Crystal  Symmetry  System  Theory  Remark  Result
bare Ru(0001)  -  C atom (bonded to H, 2 C and Ru; one of 5 alike) of intact adsorbed Ru(EtCp)2, coverage 0.99 per nm²  PBEsol ΔSCF on r2SCAN+rVV10 geometries  its lab check passed, but had no case like this; at best metastable, as a reacted form is lower; the hole is probably overscreened in this small cell; a charge-transfer final state, so the main line may lie higher  C 1s core-level binding energy (CLBE, Fermi-level reference, aligned to one measured peak) 285.25 eV
the gas-phase reaction Se(NMe2)2 → SeH(NMe2) + MeN=CH2  -  -  ωB97M-V//PBE0-D3(BJ)  not checked against measurements  single-step enthalpy barrier at 298 K 214.3 kJ mol⁻¹; single-step Gibbs free energy barrier at 298 K and 1 bar 210 kJ mol⁻¹; single-step Gibbs free energy barrier at 500 K and 1 bar 208 kJ mol⁻¹; single-step Gibbs free energy barrier at 700 K and 1 bar 205 kJ mol⁻¹
indium gallium zinc oxide  P2/m, monoclinic  Zn antisite on the Ga site complexed with Si replacing Ga, Ga and Zn ordered in rows, charge +1, spin 1/2, about C1 symmetry, nucleus: Si with 4 O at 1.64 to 1.68 Å, part of the defect, 5.18 Å from the atom with the most spin  HSE06  the isotropic part lacks core polarization  A_iso(²⁹Si) 0.08 MHz; b(²⁹Si) (A∥ = a + 2b) -0.09 MHz
magnesium monoxide  -  La replacing Mg, q = +1  PBEsol  -  La self-force constant (same in all directions) 22.5 eV/Å²